Simulation summary

GaAl7N8 (Cm), Pt on Al's site, an ordered alloy, on the 2a site with 4 N neighbours at a mean 1.90 Å, in the growth that favours it most, with chemical potentials relative to the elements of -1.36 eV for Pt and -2.23 eV for Al by r²SCAN with HSE06 band edges (remark: an unsure finite-size correction; not checked against measurements) -> formation energy with Fermi level at valence band top (charge +3) 4.44 eV, formation energy with Fermi level at valence band top (charge -3) 17.80 eV
dissociative attachment process e + InHF → F + InH⁻ in the gas phase by r²SCAN-D4//ωB97X-D3(BJ) (remark: not checked against measurements) -> thermochemical threshold energy at 0 K 3.36 eV
a free-standing (101) film of 5 cation layers cut from monoclinic (P21/c) HfO2, bare by PBEsol on r²SCAN+rVV10 geometries (remark: not checked against measurements) -> surface energy (mean of both faces) 1.7 J/m², energy relative to the bulk monoclinic (P21/c) phase 890.0 meV per cation, magnitude of the difference between its faces' vacuum levels 0.68 eV
fragmentation of gaseous Si(SiH₃)F₂ into SiF₂ and SiH₃⁻ upon electron capture by CCSD(T)//ωB97X-D3(BJ) (remark: not checked against measurements) -> thermochemical threshold energy at 0 K -0.23 eV
the first transition state in the aqueous cleavage of the Si-Ge bond of Si(OSiH3)3-GeH3 (a cluster model of SiGe under its native oxide) by HF2⁻, 3 further explicit waters, etchant at 1 mol/L, associative path; at this point: Si-F forms by ωB97M-V/SMD//B3LYP-D4 -> Si-Ge Wiberg bond order (bond to the leaving group) 0.89, intrinsic atomic orbital charge on the central Si 1.54 e, intrinsic atomic orbital charge on the leaving Ge 0.17 e, Si-F Wiberg bond order (forming bond) 0.17
amorphous SiO2 between Pt(111) electrodes, O atom (bonded to 1 Si at 1.59 Å and 1 Pt at 2.00 Å with an angle of 132°; 1.8 Å into the amorphous SiO2 from the electrode's outer plane) in a stack by PBEsol ΔSCF on r²SCAN geometries (remark: atoms' shifts narrowly missed their lab check; one small model of the interface; the stack has a lower, rebuilt form; the shift's zero is unsure by a few tenths of an eV) -> core-level O 1s binding-energy shift (relative to the mean line 3 to 5.5 Å from the metal in the amorphous SiO2) -2.46 eV, initial-state part of the O 1s shift (relative to the mean line 3 to 5.5 Å from the metal in the amorphous SiO2) -0.25 eV, final-state (screening) part of the O 1s shift (relative to the mean line 3 to 5.5 Å from the metal in the amorphous SiO2) -2.21 eV
As substituting for Si at the coincidence interface of tetragonal WSi2(110) with Ti-terminated TiN(111), one solute atom per 0.71 nm², matched at 4:9 surface cells, rotated by 0.2°, TiN strained by 1.2% and 0.4% by DFT (r2SCAN) (remark: not checked against measurements; an idealized interface, with no sites tried inside the TiN) -> segregation energy from a substitutional site in bulk WSi2 (negative if bound) (most stable site) -0.65 eV
wz-AlN:Y (16.7 at.% of cations) with Y in unbroken [0001] columns, fully relaxed Al₄₀Y₈N₄₈ supercell by r²SCAN+rVV10 -> static permittivity perpendicular to c (at fixed strain) 9.28, static permittivity along c (at fixed strain) 11.01
SiC (P6₃mc, #186), polytype 4H, shear plane (11-22), shear direction [-1-123], other σij = 0 by DFT (r2SCAN) (remark: this method missed its lab check) -> ideal shear strength (first peak of the true stress) 35.5 GPa, ratio of the ideal strength to the shear modulus 0.186
the gas-phase reaction SrCp2 + NH3 → SrCp(NH2) + CpH by CCSD(T)//ωB97M-V (remark: not checked against measurements; the saddle lies below the separated products; the barrier from the reactants' complex may be much higher) -> activation enthalpy at 298 K (one step, from separated reactants) 90.0 kJ/mol
vitreous Al₃O₃N, reaction Al-O + H2O → Al-OH + H-O of one molecule with one Al-O bond, one 1.74 Å Al-O bond singled out for a low TS, attacked Al center bearing 3 O and 1 N, outgoing O attached to 3 Al with its other bonds 117° and 126° from the one that breaks by rev-vdW-DF2 on r²SCAN+rVV10 geometries (remark: not checked against measurements; a learned potential made the glass; other bonds change too; the search is unsure in glasses with a metal) -> energy of the molecule beside the bond before it reacts (relative to the free gas and the empty glass) -0.27 eV
two-atom system of uncharged In and Os in free space, most stable electronic state found within the spin-unrestricted approach by scalar-relativistic r²SCAN (remark: spin-contaminated, so the true ground state's may differ) -> net number of unpaired spins (0.45 Å apart) 1, net number of unpaired spins (1.6 Å apart) 1